First-principles data

zinc niobium fluoride (ZnNbF$_6$) (space group R-3, No. 148), (11-20) face, film thickness 10.5 Å by r2SCAN+rVV10 => E$_{vac}$ − E$_{CBM}$ 4.1 eV
gold copper indium sulfide (AuCu$_2$InS$_4$) (space group I-42m, No. 121), neutral point defect v$_{Cu}$, 32-atom supercell, referenced to the pure elements by DFT-PBEsol => E$_{form}$ 1.6 eV